Calculated properties

At the GGA-PBE level, Ag4GeCS6 in Cm, No. 8 (remark: doubtful) shows a relative permittivity εr (electronic contribution, averaged over directions) of 6.916 and a static refractive index n(0) averaged over directions of 2.630.

According to r2SCAN meta-GGA, a substitutional gold impurity at the lead site (AuPb) in rock salt PbSe (substituted fraction x = 1/16) (remark: doubtful: the moment doesn't fit the electron count, so bands are partly filled on this k-mesh) has a net μ_spin per cell of 0.524 μB and a largest local spin magnetic moment μ_spin of 0.089 μB.

At the GGA-PBE level, the (11-20) surface of In3PAs2 in P3m1 (4.3 Å film) shows a surface energy γ of 0.38 J m-2.

According to GGA-PBEsol, a (001) film of Al2Si2O7 (about 9 Å thick (on the ordered crystal's own axes), with Ga for the outermost Al) has an E_vac − E_VBM of 6.78 eV.

At the GGA-PBE level, the intermetallic TiNiCu(110) surface in I4mm, No. 107 (thickness t = 8.7 Å) shows a DOS within ~0.2 eV of EF of 0.571 states/eV per atom.

At the rVV10 level, a sheet of CdCl2-type CoCl2 in R-3m (1 layer) shows a CBM depth below vacuum of 6.06 eV.

At the PBE+D3(BJ) level, YBiI6 in R3 shows a lattice constant a of 7.495 angstrom, a c of 20.60 angstrom, a volumetric mass density of 5.266 g/cc, an average nearest-neighbor distance of 3.031 angstrom and an avg. interlayer spacing of 6.867 angstrom.

According to r2SCAN+D3(BJ)-ATM, an ultrathin sheet of Mo3S4Se2 has a calculated widest band gap in the vicinity of the Fermi level of 1.696 eV and a calculated energy separation between the highest filled and lowest empty states of 1.696 eV.

According to DFT-LDA, the rock salt HfN(001) surface in Fm-3m, No. 225 (thickness t = 8.9 Å) has a surface energy γ of 1.96 J m-2.

According to LAK, a neutral missing titanium atom (VTi) in TiGeO4 in Cmmm, No. 65 (24-site supercell, all Δμ = 0 relative to the elemental phases) (remark: doubtful: it includes the strain energy of another functional's geometry) has a defect formation energy of 16.05 eV.

At the r2SCAN meta-GGA level, Si substituting for Bi in monoclinic BiVO4 in C2/c (1 in 4) shows a calculated widest band gap in the vicinity of the Fermi level of 1.198 eV and a calculated energy separation between the highest filled and lowest empty states of 0.476 eV.

According to WC, a substitutional oxygen impurity at the sulfur site (OS) in tantalum lead sulfide TaPbS2 in P63/mmc, No. 194 (doped with 25% oxygen) has a DOS within ~0.4 eV of EF of 0.305 states/eV per atom.